DFT results

At the r2SCAN level, the point defect Zr_Bi in Ba₂BiSbO₆ [R3̄] (on 1 of 4 sublattice sites) shows a calculated maximum bandgap in the neighbourhood of the Fermi energy of 2.075 eV and a calculated highest occupied to lowest unoccupied eigenvalue gap of 0.000 eV. According to r2SCAN+SOC, the point defect Sb_Bi (3-fold site) in Bi₄As₃ [R3̄m] (on 1 of 16 sublattice sites) (remark: doubtful: it includes the strain energy of another functional's geometry) has a substitution energy E_sub of 0.11 eV. According to r2SCAN+D4, the neutral point defect Vac_Cl (site 1 of 2) in KCaCl₃ [Cmcm] (30 atoms per supercell, pure elements as reference) has a defect formation enthalpy ΔH_f of 5.06 eV. According to PBEsol, the point defect Ga_Ru in hcp Ru [P6₃/mmc] (on 1 of 36 sublattice sites) has a N(E) within ~0.4 eV of E_F of 0.822 states/eV per atom. At the r2SCAN level, the point defect Au_Pd (site 2 of 2) in Pd₂Al [Pnma] (on 1 of 16 sublattice sites) shows a cell length a of 5.442 Å, a b-axis length of 4.079 Å, a lattice parameter c of 7.829 Å, a mean dopant–neighbour distance over the 13 closest atoms of 2.817 Å and an atomic volume change ΔΩ/Ω_0 of 0.827 %. According to HSE06, the (112̄0) face of Cd₂ZnSSe₂ [P3m1] (film thickness 4.1 Å) has an ionisation energy of 6.46 eV. According to PBEsol, ordered KCu₂NbTe₀.₅Se₃.₅ [P1] (dopants close together) has a pair interaction energy (negative = attractive) of -0.046 eV. At the SG4 level, a sheet of Po2Bi2S [R-3m] (2 layers) shows an EA of 4.33 eV. At the HSE06 level, CsCuF₃ [I4/mcm] shows a formation enthalpy of -2.09 eV per atom. According to r2SCAN, a vanadium substitutional on Co in B2 CoAl (on 1 of 16 sublattice sites) (remark: doubtful: the cells may be in different spin or electronic states, so their differences needn't come from the stated change) has a substitution energy E_sub of 0.99 eV. At the r2SCAN level, ordered SrNiSn₀.₅Si₀.₂₅Ge₁.₂₅ [Cm] shows a N(E) within ~0.4 eV of E_F of 0.456 states/eV per atom and a ΔH_mix relative to Sr₂Ni₂SnSi₃ (Cm) and Sr₂Ni₂SnGe₃ (Cm) of 6.440 meV atom⁻¹. According to r2SCAN, the neutral point defect Sc_Ag in ScPtAg [P4/nmm] (24 atoms per supercell, pure elements as reference) has a defect formation enthalpy ΔH_f of 0.39 eV. According to PBEsol, the point defect Mg_Mo (10-fold site) in MoAl₄ [Cm] (on 1 of 6 sublattice sites) has a substitution energy E_sub of 2.10 eV. At the PBEsol level, the (1 0 0) face of BaUTe₄ [C2/m] (film thickness 6.1 Å) (remark: doubtful) shows a magnetic moment of 0.37 μB/atom. According to r2SCAN+D3(BJ)-ATM, ZrS₂Br₂ [P1̄] has a harmonic average of the effective mass of holes over crystal directions of 1.719 m0. According to r2SCAN, the (11-20) surface of Ag2Cu7 [P-31m] (4.6 Å film) has a N(E) within ~0.2 eV of E_F of 0.382 states/eV per atom. According to rev-vdW-DF2, a sheet of TiSn₃S₈ [P2/m] (number of layers: 1) has a formation enthalpy of -0.64 eV per atom. According to MACE-MPA-0 (machine-learned potential), Zn substituting for In in AuAg3In [R3m] (1 in 7) has a substitution energy E_sub of -0.30 eV. According to PBEsol, the neutral point defect Vac_Ag in Sc₄AgCu₂Zn [R3̄m] (32 atoms per supercell, pure elements as reference) has a defect formation enthalpy ΔH_f of 1.19 eV. According to PBEsol, the neutral point defect Sc_Te in Sc₁₀Ge₃Te₃ [P6̄2m] (32 atoms per supercell, pure elements as reference) has a defect formation enthalpy ΔH_f of 3.49 eV. According to PBEsol, the (0 1 0) face of Mn₂Rh₃Ge [Cmmm] (film thickness 19.2 Å) has a specific surface energy of 1.65 J/m^2. At the HSE06 level, Cu substituting for Pd in pyrite-type PdN2 [Pa-3] (1 in 16) (remark: doubtful: it includes the strain energy of another functional's geometry) shows a substitution energy E_sub of 0.41 eV. At the PBEsol level, the (11-20) surface of MgHf2C [R3m] (6.5 Å film) shows a N(E) within ~0.2 eV of E_F of 0.672 states/eV per atom. According to HSE06, the point defect Sb_Se in K₂PbSSe [P1̄] (on 1 of 6 sublattice sites) has a cell length a of 4.408 Å, a b-axis length of 9.169 Å, a lattice parameter c of 9.632 Å, a mean dopant–neighbour distance over the 2 closest atoms of 3.019 Å and an atomic volume change ΔΩ/Ω_0 of 1.702 %.